Calculated properties

- reaction Mo(C6H6)2* + O* → Mo(cyclo[CCHCHCHCHCH])(C6H6)* + OH* on Mo(321) precovered with 10.8 O per nm², 1.67 nm² cell: optB88-vdW//rev-vdW-DF2 (remark: the same calculation in rev-vdW-DF2 missed its lab check on clean surfaces' barriers; the barrier may be too high, as the path starts above the reactants' lowest state; it binds differently on the clean surface; the clean surface's cell may differ in width) transition-state destabilisation relative to the clean surface, both energies referenced to the gas (positive = less stable) 4.81 eV
- cyclo[CCCH₂CH₂CCHCH₂CH₂]* → cyclo[CCCH₂CH₂CCCH₂CH₂]* + H* on Ir(100): rev-vdW-DF2 C–H distance in the transition state, breaking bond 1.46 Å, magnitude of the imaginary frequency at the transition state in the rigid-slab approximation 639 cm-1, Bader charge on the adsorbate in the transition state (net) -0.56 e, E_ZPE(TS) − E_ZPE(IS) -0.13 eV
- porous OSG (SiCOH) with CH3/Si = 2/3 (Si₂₇C₁₈O₄₅H₅₄ cell), reaction Si-CH3 + H2S → Si-SH + CH4 of one molecule with one Si-CH3 bond, at one 1.84 Å bond picked as typical, with the attacked Si bonded to 3 O and 1 C, and the leaving C to 3 H and 1 Si at angles of 110°, 111° and 111° to the bond: r²SCAN on r²SCAN+rVV10 geometries (remark: the same calculation in r2SCAN+rVV10 missed its lab check on reaction energies; the glass is a bond-switching model) overall reaction energy from the separated molecule and glass to the reacted glass and gaseous by-product (negative if exothermic) -0.62 eV
- interstitial W in a-C:H (36 at.% H), mean over cells' lowest sites: HSE06 on r²SCAN geometries (remark: not checked against measurements; the glass is a bond-switching model; an electronic state is unsure) (0/+) level relative to the valence band maximum 0.48 eV
- Si(100)-(2×1):F with one F on each dimer atom, etch step (*Si)2(*SiF)GeF + F(g) → (*Si)(*SiF)GeF2 + *Si• (F• breaking the Ge-Si back bond, from the Ge side; Ge in place of the reacting Si atom), 1.18 nm² cell: HSE06-D3(BJ)//r²SCAN+rVV10 (remark: not checked against measurements; its electronic state is in doubt) reaction energy relative to the separated reactants -2.65 eV
- H interstitial near where Al₂SiO₅ meets the (0001) face of GaN, 2.8 Å into the amorphous Al2SiO5 from interface 2, the N face, (000-1), of GaN against Al2SiO5, bonded to 1 O at charge +1, bonded to 1 Al at charge -1, Fermi level at the VBM of GaN, against H2 molecules: HISS (remark: one site in one model; not checked against measurements) E_form(q = 0) 2.34 eV, E_form(q = -1) 4.26 eV
- the aqueous cleavage of the Y-O bond of Y(OH)F(H2O)-OY(OH)2(H2O) (a cluster model of Y2O3) by water, 3 further explicit waters, in pure water, hydrolysis: r²SCAN-D4/SMD//B3LYP-D4 (remark: this method missed its lab check; includes the metal's uptake of water; the metal may hold too few waters; forms with a further bridge, which can be much lower, were left out) ΔG‡ (Y–O cleavage, 25 °C, vs. separated reactants) -49.5 kJ/mol, relative Gibbs energy of the post-reaction complex (25 °C, separated reactants as zero) -62.5 kJ/mol
- bare Cu2O(111), reacted SiH4 (split into SiH3 (on Cu and O) and H (on Cu)), coverage 0.81 per nm²: r²SCAN on r²SCAN+rVV10 geometries (remark: another termination may be more stable; the surface is metastable, as it has a lower form; includes a rearrangement of the slab; other products may be lower) adsorbate-induced VL shift vs. the surface before adsorption -0.29 eV
- cubic Sc2O3 (space group Ia-3), Y migration by the vacancy mechanism, path: the lowest for long-range travel along one line, on Sc's site, paired with a vacancy of Sc, charge -3: r2SCAN (remark: a rival form or path lies close; not checked against measurements) migration barrier at a hydrostatic volumetric strain of -1.5% 2.713 eV, migration barrier at a hydrostatic volumetric strain of +1.5% 2.695 eV, minimum hopping barrier among orientations at ε_biaxial = -2% in the (001) plane 2.529 eV, minimum hopping barrier among orientations at ε_biaxial = +2% in the (001) plane 2.445 eV, minimum hopping barrier among orientations at ε = -1% under uniaxial stress σ ∥ [110] 2.693 eV, minimum hopping barrier among orientations at ε = +1% under uniaxial stress σ ∥ [110] 2.614 eV
- interstitial O near the interface of amorphous Al2O3 on amorphous SiO2, 3.4 Å into the amorphous Al2O3 from interface 1, bonded to 1 O + 1 Si at charge +1, bonded to 2 Si at charge -2: HSE06 (remark: one site in one model; the defect moves or rebonds away from this site; its depth differs with its charge; this method missed its lab check) effective correlation energy U for defect charge q = 0 2.03 eV
- a free-standing (111) film of 5 cation layers cut from rhombohedral (R3) HfO2, indexed on a 5.1 × 5.1 × 5.1 Å cell, with 4 H2O taken up on each face per 44 Å² cell, faces named by its polarization as cut: r²SCAN+rVV10 (remark: not checked against measurements; the film left that phase as it relaxed, and what it became depends on the search; some molecules are loosely bound and turn easily; sensitive to the arrangement of H) vacuum level on the side the polarization points toward minus that on the opposite side 0.73 eV
- reaction Rh(acac)(cod)* → Rh(cod)* + acac* on Rh(111) precovered with 7.6 O per nm², 1.57 nm² cell, acac: acetylacetonate, cod: 1,5-cyclooctadiene: harmonic transition-state theory on optB88-vdW//rev-vdW-DF2 (remark: the same calculation in rev-vdW-DF2 missed its lab check on clean surfaces' barriers; the layer has a lower arrangement that the search missed; the layer rearranges into a higher form than its reference, and a lower one may exist; the search may have missed a lower arrangement of the layer; may be too fast, as any rise to the separated fragments isn't counted) decadic logarithm of the reactive sticking coefficient at 300 °C in the absence of blocking by the layer 0.0
- bare W(110), band of the skeletal bend at C bonded to Mo and O (mixed with the skeletal bend at Mo bonded to five C and four W; 4 modes per cell) at the reacting site after the step Mo(CO)6 → Mo(CO)5* + CO*, 1.1 nm² cell: PBEsol (remark: such values missed their lab check in r2SCAN+rVV10; the product may have lower forms) intensity-weighted mean harmonic frequency 512 cm-1
- third transition state in the aqueous cleavage of the Si-O bond of Si(CH3)2(OH)-OH (a cluster model of a low-k organosilicate) by water, 3 further explicit waters, in pure water, associative path; at this point: H transfer: B3LYP-D4/C-PCM Si(central)–O(leaving) bond length 1.830 Å, magnitude of the unstable-mode frequency 547 cm-1
- reaction Rh(CH2CHCH2)(CO)2* → Rh(CH2CHCH)(CO)2* + H* on Si-terminated MnP-type RhSi(011) (axes b < a < c) precovered with 3.8 CH2CHCH2 per nm², 1.58 nm² cell: harmonic transition-state theory on r²SCAN+rVV10//rev-vdW-DF2 (remark: the same calculation in rev-vdW-DF2 missed its lab check on clean surfaces' barriers; the layer has a lower arrangement that the search missed; the barrier may be far too high, as the path may not begin at the reactant's lowest pose; the barrier may be too low, as DFT didn't follow the whole path; may be too fast, as any rise to the separated fragments isn't counted) log₁₀ of the forward rate constant kf (s⁻¹) at 200 °C 0.7, log₁₀ of the forward rate constant kf (s⁻¹) at 300 °C 3.1, log₁₀ of the forward rate constant kf (s⁻¹) at 400 °C 4.9
- missing O atom with N added, near the boundary of amorphous HfO₂ on amorphous In₂O₃, 2.0 Å into the amorphous HfO2 from interface 1: HSE06 (remark: one site in one model; a metastable level; this method missed its lab check) Et − Ev (0/-1), a-In₂O₃ 1.79 eV
- amorphous InZnO_x (In/Zn = 2/1), In atom (with a share of the trapped electrons; neighbours O at 2.15, 2.25, 2.31 and 2.31 Å; nearest metal In at 2.77 Å; 2.65 Å from the defect) at interstitial H (charge -1; as a hydroxyl; nearest metals In at 2.5 Å, Zn at 2.5 Å, In at 2.6 Å, In at 2.7 Å and In at 3.0 Å): r2SCAN (remark: not checked against measurements; a learned potential made the glass; it may ionize in a larger cell; metals trap two of the electrons, and in HSE06 such forms are almost never as stable as charge +1; without the cell's charged background, about 0.2 eV higher per unit of positive charge; with the core hole its sign may differ) initial-state ΔBE(In 1s) vs. the In mean in the defect-free film 0.56 eV, defect-induced initial-state shift in the In 1s binding energy of the same atom 0.26 eV
- wet-etch step in which HF in water breaks the Ge-Si bond of the SiGe cluster model GeH₂F-SiH₃, 3 further explicit waters, etchant at 1 mol/L, direct path with no adduct: ωB97M-V/C-PCM//B3LYP-D4 (remark: this method missed its lab check; ωB97M-V's barriers for Ge and SiGe are far above those from measured etch rates) activation free energy at 25 °C (largest rise from the reactants or any earlier minimum) 174.3 kJ/mol, log₁₀(k_TST/s⁻¹) per bond (25 °C, [etchant] = 1 M) -17.7
- gas-phase dissociative electron attachment e⁻ + GeCl2(NMe3) → GeCl(NMe3)⁻ (as loosely held pieces) + Cl: CCSD(T)//ωB97X-D3(BJ) (remark: not checked against measurements) Eth (thermochemical, 0 K) 3.73 eV
- gas-phase dissociative electron attachment e⁻ + Te(NH2)(NHtBu) → Te(NHtBu) + NH2⁻: CCSD(T)//ωB97X-D3(BJ) (remark: not checked against measurements) Eth (thermochemical, 0 K) 1.55 eV
- rutile TiO2 (space group P42/mnm), Au on Ti's site, net spin 0 μB at charge +1 and 1 μB at charge 0: DD-r²SCAN + one-dimensional multiphonon theory with HSE06 coupling (remark: one charge is never the lowest (negative U); depends on the cell's size; the host also self-traps holes; a lower state was found; other routes probably dominate; depends on where the coupling is taken; such values missed their lab check badly, and real capture can be far faster) hole-capture cross section of the 0 charge state at 300 K, direct multiphonon process 4.4e-23 cm²
- amorphous In-Zn oxide (In:Zn = 5:1), Zn atom (neighbours O at 1.94, 2.04, 2.11 and 2.43 Å; H at 1.75 Å; nearest metal In at 3.07 Å; 1.75 Å from the defect) at an O vacancy with one H 3.4 Å away (charge -1; as H on metal; the missing O was bonded to 3 In and 1 Zn; the metals nearest to the vacant site are In at 1.7 Å, In at 2.0 Å, In at 2.4 Å, In at 2.5 Å and Zn at 3.7 Å): r2SCAN (remark: not checked against measurements; a learned potential made the glass; the structure isn't a minimum in HSE06; it may ionize in a larger cell; metals trap two of the electrons, and in HSE06 such forms are almost never as stable as charge +1; without the cell's charged background, about 0.2 eV higher per unit of positive charge; with the core hole its sign may differ) initial-state ΔBE(Zn 1s) vs. the Zn mean in the defect-free film 0.74 eV, defect-induced initial-state shift in the Zn 1s binding energy of the same atom 0.44 eV
- otherwise clean GaAs(001) with the c(4×4)α reconstruction, reaction AsH3(g) + Cl* → AsH2* + HCl(g) (exchange with a surface group; the molecule's H atom bonds to the surface group's Cl atom, and the rest of the molecule stays on the surface) at a surface Ga atom, a neighbouring As bears H, the dimer is the middle one of its block, 1.28 nm² cell: r²SCAN+rVV10 (remark: not checked against measurements; includes a rearrangement after desorption) E_des of the gaseous product -0.18 eV
- α-Al2O3 (space group R-3c), Ir on Al's site, charge -3, spin 1/2, about C1 symmetry, nucleus: O with 3 Al at 1.80 to 1.87 Å and 1 Ir at 2.25 Å, 2.25 Å from the atom with the most spin: HSE06 (remark: this charge is never the stable one; the sign means little, as η is near 1) ¹⁷O CQ 1.27 MHz, quadrupole asymmetry parameter 0.97